{"formula": "gas-phase reaction TaF4(SH) → TaF4 + SH", "xc": "a collision-limit estimate on ωB97M-V//PBE0-D3(BJ)", "remark": "not checked against measurements", "log10 of an upper bound on the high-pressure rate constant in s⁻¹ (200 °C)": -17.9, "log10 of an upper bound on the high-pressure rate constant in s⁻¹ (300 °C)": -11.7, "log10 of an upper bound on the high-pressure rate constant in s⁻¹ (400 °C)": -7.4}